Simulation summary

Q: What does r2SCAN give for Zr at the Cu/TaN coincidence phase boundary, (111) plane of Cu against the N-terminated (0001) plane of WC-type TaN (most stable solute position, Γ = 1/0.66 atoms/nm², 4:3 interface supercell, twisted by 30°, TaN lattice strained -0.6% and -0.6%) (remark: an idealized interface, with no sites tried inside the TaN; the two sides sheared, so it depends on the coverage)?
A: The d_min(Zr-N) at the Zr solute is 2.08 Å, the d_min(Zr-Cu) at the Zr solute is 2.59 Å, the QTAIM charge of the Zr solute is 1.93 e and the Voronoi volume of the Zr solute is 11.6 Å^3.